Computed values

Q: What does PBE0@PBE give for theta-Al$_2$O$_3$ [C2/m]?
A: The calculated band gap is 7.01 eV.
Experimentally, it has a band gap of 7.4 eV (θ).